Ge$_{8}$Se$_{7}$S (1$\bar{1}$2) surface (P$\bar{1}$), terminated by 4 Se, with Se$_{3}$S beneath by r2SCAN+rVV10 -> E − E$_{VBM}$ of occupied surface states 0.11 eV, direction-averaged surface stress (tensile positive) 0.2 N/m
KTlO2 (R-3m), (10-11) surface, ending in half a plane of K over O by DFT (r2SCAN) -> E − E$_{VBM}$ of occupied surface states 0.15 eV, direction-averaged surface stress (tensile positive) 1.1 N/m